Computed values

r²SCAN predicts that CeLi₈O₆ (space group R-3) has a share of the lattice thermal conductivity that is tunnelling between modes at 300 K by the Boltzmann equation in r2SCAN of 25 %, a ratio of the lattice thermal conductivity in r2SCAN at 300 K in the best direction to that in the worst of 1.0, a lattice thermal conductivity in r2SCAN at 300 K in the worst direction of 3.11 W/(m K), a mean width of the phonons, as a share of their frequency, in r2SCAN at 300 K of 7.6 %, a lattice thermal conductivity in its best direction at 300 K by the Boltzmann equation in r2SCAN of 3.20 W/(m K) and a free path beyond which half of the heat is carried at 300 K by the Boltzmann equation in r2SCAN of 26.2 nm.

r²SCAN gives colquiriite-type CaF₆GaLi a share of the lattice thermal conductivity that is tunnelling between modes at 300 K by the Boltzmann equation in r2SCAN of 16 %, a ratio of the best direction's lattice thermal conductivity to the worst's at 300 K by the Boltzmann equation in r2SCAN of 1.01, a lattice thermal conductivity in its worst direction at 300 K by the Boltzmann equation in r2SCAN of 3.95 W/(m K), a mean width of the phonons, as a share of their frequency, at 300 K by the Boltzmann equation in r2SCAN of 4.1 %, a lattice thermal conductivity in its best direction at 300 K by the Boltzmann equation in r2SCAN of 3.98 W/(m K) and a free path beyond which half of the heat is carried at 300 K by the Boltzmann equation in r2SCAN of 20.3 nm.

Boltzmann equation in r2SCAN gives Li7VN4 (space group P42/nmc) a share of the lattice thermal conductivity that is tunnelling between modes at 300 K by the Boltzmann equation in r2SCAN of 17 %, a mean lattice thermal conductivity at 300 K by the Boltzmann equation in r2SCAN of 5.73 W/(m K), a ratio of the best direction's lattice thermal conductivity to the worst's at 300 K by the Boltzmann equation in r2SCAN of 1.19, a lattice thermal conductivity in its worst direction at 300 K by the Boltzmann equation in r2SCAN of 5.39 W/(m K), a mean width of the phonons, as a share of their frequency, at 300 K by the Boltzmann equation in r2SCAN of 3.3 % and a lattice thermal conductivity in r2SCAN at 300 K in grains of 20 nm of 3.6 W/(m K).

r²SCAN gives Ba₄LiO₁₂Sb₃ (space group Im-3m) a share of the lattice thermal conductivity that is tunnelling between modes at 300 K by the Boltzmann equation in r2SCAN of 21 %, a ratio of the best direction's lattice thermal conductivity to the worst's at 300 K by the Boltzmann equation in r2SCAN of 1.00, a lattice thermal conductivity in its worst direction at 300 K by the Boltzmann equation in r2SCAN of 2.29 W/(m K), a mean width of the phonons, as a share of their frequency, at 300 K by the Boltzmann equation in r2SCAN of 5.4 %, a lattice thermal conductivity in its best direction at 300 K by the Boltzmann equation in r2SCAN of 2.29 W/(m K) and a free path beyond which half of the heat is carried at 300 K by the Boltzmann equation in r2SCAN of 11.6 nm.

Boltzmann equation in r2SCAN gives BeCu₂S₄Si (space group I-42m) a share of the lattice thermal conductivity that is tunnelling between modes at 300 K by the Boltzmann equation in r2SCAN of 2 %, a mean lattice thermal conductivity in r2SCAN at 300 K of 10.1 W/(m K), a ratio of the best direction's lattice thermal conductivity to the worst's at 300 K by the Boltzmann equation in r2SCAN of 1.14, a lattice thermal conductivity in its worst direction at 300 K by the Boltzmann equation in r2SCAN of 9.21 W/(m K) and a mean width of the phonons, as a share of their frequency, at 300 K by the Boltzmann equation in r2SCAN of 2.1 %.

Boltzmann equation in r2SCAN gives Ce₃Nd₂O₉ (space group I-4m2) a share of the lattice thermal conductivity that is tunnelling between modes at 300 K by the Boltzmann equation in r2SCAN of 9 %, a mean lattice thermal conductivity in r2SCAN at 300 K of 6.08 W/(m K), a ratio of the best direction's lattice thermal conductivity to the worst's at 300 K by the Boltzmann equation in r2SCAN of 1.92, a lattice thermal conductivity in its worst direction at 300 K by the Boltzmann equation in r2SCAN of 3.76 W/(m K) and a mean width of the phonons, as a share of their frequency, in r2SCAN at 300 K of 2.6 %.

Boltzmann equation in r2SCAN gives AlBCaO₄ (space group Ccc2) a share of the lattice thermal conductivity that is tunnelling between modes at 300 K by the Boltzmann equation in r2SCAN of 13 %, a mean lattice thermal conductivity at 300 K by the Boltzmann equation in r2SCAN of 3.77 W/(m K), a ratio of the lattice thermal conductivity in r2SCAN at 300 K in the best direction to that in the worst of 1.6, a lattice thermal conductivity in r2SCAN at 300 K in the worst direction of 2.85 W/(m K) and a mean width of the phonons, as a share of their frequency, in r2SCAN at 300 K of 2.1 %.

r²SCAN predicts that Ir₂S₃ (space group Pbcn) has a share of the lattice thermal conductivity that is tunnelling between modes at 300 K by the Boltzmann equation in r2SCAN of 0.0 %, a ratio of the best direction's lattice thermal conductivity to the worst's at 300 K by the Boltzmann equation in r2SCAN of 1.40, a lattice thermal conductivity in its worst direction at 300 K by the Boltzmann equation in r2SCAN of 22.38 W/(m K), a mean width of the phonons, as a share of their frequency, at 300 K by the Boltzmann equation in r2SCAN of 0.3 %, a lattice thermal conductivity in its best direction at 300 K by the Boltzmann equation in r2SCAN of 31.22 W/(m K) and a free path beyond which half of the heat is carried at 300 K by the Boltzmann equation in r2SCAN of 128.6 nm.